Calculated properties

alpha-quartz silicon dioxide (space group No. 154), N at an interstitial site, charge +1, C1 symmetry, local vibrational mode: the only one, mainly a stretch of O-N; RPBE at r²SCAN's lattice (remark: its lab check passed, but had no case like this); mode frequency (harmonic) 1534 cm⁻¹
amorphous In-Ga-Zn oxide (In:Ga:Zn = 1:3:2), O atom (bonded to 2 In, 1 Ga and 1 Zn; 2.94 Å from the defect) at an O vacancy holding one H (charge +1; as H on metal; the missing O was bonded to 1 In, 1 Ga and 2 Zn; nearest metals Ga at 1.8 Å, Zn at 1.9 Å, In at 2.4 Å, Zn at 2.6 Å and Ga at 3.6 Å); HSE06 on r²SCAN geometries (remark: such values missed their lab check; a learned potential made the glass; the sign means little, as η is near 1); electric quadrupole coupling constant C_Q of the O-17 nucleus -3.11 MHz